## MgCdCu2O4 [Pm], 46% unlike-species pairs, Pm ordering
PBEsol results
volume per atom: 12.3 A^3/atom